When polar orthorhombic (Pca21) HfO2 with Sr on 3.12% of the cation sites and compensating vacancies on 1.56% of the O sites (stress-free, one quasi-random Hf31SrO63 cell) is calculated with r2SCAN+rVV10 (remark: not checked against measurements), the B$_H$ is 217 GPa and the shear modulus (Voigt–Reuss–Hill average) is 113 GPa. We ran r2SCAN+rVV10 on Pr-doped polar orthorhombic ZrO$_2$ (Pca2₁) with Pr on 6.25% of cation sites and charge-compensating vacancies on 1.56% of O sites (cell and ions relaxed to zero stress, single Zr$_{30}$Pr$_2$O$_{63}$ SQS cell) (remark: not checked against measurements) and found that its B$_H$ is 197 GPa and its shear modulus (Voigt–Reuss–Hill average) is 98 GPa. When monoclinic (P21/c) HfO2 with La on 12.5% of the cation sites and compensating vacancies on 3.12% of the O sites, with the dopants clustered on neighbouring sites (stress-free, Hf28La4O62 cell) is calculated with r2SCAN+rVV10 (remark: not checked against measurements), the B$_H$ is 166 GPa and the shear modulus (Voigt–Reuss–Hill average) is 82 GPa. We ran r2SCAN+rVV10 on Y:HfO$_2$ (polar Pca2_1, 12.5% cation substitution, dopants clustered on adjacent sites, compensating vacancies on 3.12% of O sites) (fully relaxed Hf$_{28}$Y$_4$O$_{62}$ supercell) (remark: not checked against measurements) and found that its B$_H$ is 215 GPa and its shear modulus (Voigt–Reuss–Hill average) is 95 GPa. We ran r2SCAN+rVV10 on HfO$_2$ (Pca2₁) doped with Zr at 25% of the cation sublattice (cell and ions relaxed to zero stress, single Hf$_{24}$Zr$_8$O$_{64}$ SQS cell) (remark: not checked against measurements) and found that its B$_H$ is 226 GPa and its shear modulus (Voigt–Reuss–Hill average) is 119 GPa. When tetragonal (P42/nmc) Hf0.5Zr0.5O2 (stress-free, one quasi-random Hf16Zr16O64 cell) is calculated with r2SCAN+rVV10 (remark: not checked against measurements), the B$_H$ is 202 GPa and the shear modulus (Voigt–Reuss–Hill average) is 76 GPa. When Pca2_1 Hf$_{0.5}$Zr$_{0.5}$O$_2$:Sn with 6.25% Sn on the cation sublattice and 3.12% uncompensated O vacancies on the O sublattice (cell and ions relaxed to zero stress, single Hf$_{15}$Zr$_{15}$Sn$_2$O$_{62}$ SQS cell) is calculated with HSE (remark: not checked against measurements), the B$_H$ is 187 GPa and the shear modulus (Voigt–Reuss–Hill average) is 100 GPa. When Pca21-phase HfO$_2$ doped with 12.5% Al and 6.25% Ge (cation-site basis) and containing 3.12% compensating O vacancies (O-site basis) (cell and ions relaxed to zero stress, single Hf$_{26}$Al$_4$Ge$_2$O$_{62}$ SQS cell) is calculated with r2SCAN+rVV10 (remark: not checked against measurements; the polar phase is strongly distorted; uncertain, as one strain is very soft), the B$_H$ is 159 GPa and the shear modulus (Voigt–Reuss–Hill average) is 53 GPa. We ran r²SCAN on Ba-doped polar orthorhombic Hf$_{0.75}$Zr$_{0.25}$O$_2$ (Pca2₁) with Ba on 3.12% of cation sites and charge-compensating vacancies on 1.56% of O sites (cell and ions relaxed to zero stress, single Hf$_{23}$Zr$_8$BaO$_{63}$ SQS cell) (remark: not checked against measurements) and found that its B$_H$ is 201 GPa and its shear modulus (Voigt–Reuss–Hill average) is 107 GPa. When monoclinic P21/c ZrO$_2$ with 6.25% cation-site Dy doping and 1.56% of O sites vacant for charge compensation (cell and ions relaxed to zero stress, single Zr$_{30}$Dy$_2$O$_{63}$ SQS cell) is calculated with r2SCAN+rVV10 (remark: not checked against measurements), the B$_H$ is 179 GPa and the shear modulus (Voigt–Reuss–Hill average) is 87 GPa. We ran DFT-LDA on polar orthorhombic (Pca21) HfO2 with Sr on 6.25% of the cation sites and compensating vacancies on 3.12% of the O sites (stress-free, one quasi-random Hf30Sr2O62 cell) (remark: not checked against measurements) and found that its B$_H$ is 213 GPa and its shear modulus (Voigt–Reuss–Hill average) is 103 GPa. We ran r2SCAN+rVV10 on monoclinic (P21/c) ZrO2 with uncompensated vacancies on 1.56% of the O sites (stress-free, Zr32O63 cell) (remark: not checked against measurements) and found that its B$_H$ is 159 GPa and its shear modulus (Voigt–Reuss–Hill average) is 92 GPa. When polar orthorhombic (Pca21) Hf0.5Zr0.5O2 with La on 6.25% of the cation sites, Ga on 6.25% of the cation sites and compensating vacancies on 3.12% of the O sites (stress-free, one quasi-random Hf14Zr14La2Ga2O62 cell) is calculated with GGA-PBEsol (remark: not checked against measurements), the B$_H$ is 190 GPa and the shear modulus (Voigt–Reuss–Hill average) is 88 GPa. We ran r2SCAN+rVV10 on ZrO$_2$ with the monoclinic P21/c structure and dual cation substitution by Ca (3.12%) and Nb (6.25%) (cell and ions relaxed to zero stress, single Zr$_{29}$Nb$_2$CaO$_{64}$ SQS cell) (remark: not checked against measurements) and found that its B$_H$ is 163 GPa and its shear modulus (Voigt–Reuss–Hill average) is 91 GPa. When tetragonal HfO$_2$:Lu,Ta (P42/nmc, 6.25% Lu and 6.25% Ta relative to all cations) (cell and ions relaxed to zero stress, single Hf$_{28}$Lu$_2$Ta$_2$O$_{64}$ SQS cell) is calculated with r2SCAN+rVV10 (remark: not checked against measurements; the tetragonal cell is distorted, and is tetragonal only on average), the B$_H$ is 199 GPa and the shear modulus (Voigt–Reuss–Hill average) is 58 GPa. When monoclinic P21/c ZrO$_2$ with 6.25% Sn substitution on the cation sublattice and 1.56% uncompensated vacancies on the O sublattice (cell and ions relaxed to zero stress, single Zr$_{30}$Sn$_2$O$_{63}$ SQS cell) is calculated with r2SCAN+rVV10 (remark: not checked against measurements), the B$_H$ is 154 GPa and the shear modulus (Voigt–Reuss–Hill average) is 87 GPa.